[rVV10] S2 Te2 Ti1 W1 (P3m1, #156): electronic DOS in a window of about ±0.2 eV centered on the Fermi energy = 0.421 states/eV per atom
[PBEsol] GeSi3C6 (Cm): lowest zone-centre optic mode frequency (negative when imaginary) = 145.6 1/cm